CuAlTe₂ (copper aluminum telluride) [I4̄2d] by an optimally tuned hybrid (PBE-based) → tuned short-range exact-exchange admixture 25.8 %, position variance ⟨r²⟩ − ⟨r⟩² of the tuning Wannier function 5.17 Å²